Simulation summary

- free-standing fluorite (Fm-3m) CeO2(110) slab with 8 cation layers, peroxo groups on both surfaces from 2 additional O per 42 Å² on each: r2SCAN+rVV10 (remark: not checked against measurements) surface stress f along the 5.43 Å cell axis (f > 0 for tension) -0.53 N/m, tension-positive surface stress at right angles to the cell's 5.43 Å side 0.30 N/m, absolute in-plane shear surface stress parallel to the 5.43 Å cell edge 0.01 N/m